First-principles data

crystal	space group	case	functional	remark	result
Sc2GeS4	R-3m	-	HSE06+D3(BJ)	-	mean atomic volume 21 Å3/atom
Ba2NiGe	R3m	on the lattice of Ba2PdGe	DFT (r2SCAN)	doubtful	e-ph resistivity at 300 K (I ∥ ab) 71.20 μΩ cm; c-axis ρ_e-ph at 300 K 413.1 μΩ cm; electron-phonon interaction constant lambda 0.283; mean free path of electrons at 300 K 5.316 nm
InHgPTe	R3m	(10-10) biaxial strain, ε = +1.5%	DFT (r2SCAN)	-	density of states N(E) averaged over approximately E_F ± 0.2 eV 0.031 states/eV per atom; total energy per atom referenced to zero strain 3.886 meV/atom; average in-plane normal stress (+ tensile, − compressive) 1.356 GPa
In3BP3Sb	Amm2	-	DFT (r2SCAN)	-	softest optical mode frequency at q = 0 (negative if unstable) 54.52 cm^-1
D022 Al3Nb	-	-1.5% uniaxial strain parallel to [100]	DFT (LDA)	without LO-TO splitting	maximum zone-center phonon frequency (no LO-TO splitting) 370 cm^-1
Y-Pd-Al compound YPd2Al	P6_3/mmc	+1.12% shear deformation between [11-20] and [1-100]	HSE03	-	theoretical E_g 0.0 eV
Ti-Pt-Ni-Al compound TiPtNiAl	F-43m	-	SCAN	-	enthalpy of formation -1.0 eV atom⁻¹
ordered Mg0.25Cd0.25Zn0.5S	P-42m	-	SevenNet-0 (machine-learned potential)	-	bulk elastic modulus 61 GPa
BiSc2AsO6	R3m	-	MACE-MPA-0 (machine-learned potential)	-	enthalpy of formation -2.5 eV atom⁻¹
platinum indium nitride Pt6In2N	Fm-3m	-	DFT (LDA)	-	density of states N(E) averaged over approximately E_F ± 0.2 eV 0.687 states/eV per atom
HfSiCSn	R3m	-	TM	-	density of states N(E) averaged over approximately E_F ± 0.2 eV 0.673 states/eV per atom; ⟨v_F⟩ 2.493 10⁵ m/s
WPtCd	P4/nmm	-1.5% biaxial strain in the (001) plane	hybrid DFT (HSE06)	-	mean atomic volume 17 Å3/atom